Computed values

GaC3H7S2 (P-1) was studied in r2SCAN + spin-orbit coupling, where its SOC-induced valence-band spin splitting equals 0.00 meV, its valence-band linear Rashba/Dresselhaus spin-splitting coefficient equals 0.00 eV Å, its conduction-band spin splitting equals 0.00 meV and its spin-splitting strength α in the conduction band equals 0.00 eV Å. C22H24S2 (P-1) was studied in r2SCAN + spin-orbit coupling, where its SOC-induced valence-band spin splitting equals 0.00 meV, its valence-band linear Rashba/Dresselhaus spin-splitting coefficient equals 0.00 eV Å, its conduction-band spin splitting equals 0.00 meV and its spin-splitting strength α in the conduction band equals 0.00 eV Å.